First-principles data

Tb6FeSb2 in P-62m by r2SCAN => formation energy -0.65 eV per atom